GeSiO4 (P21), (001) surface, 7.0 Å film by HSE06@PBE -> calculated band gap E_g 4.85 eV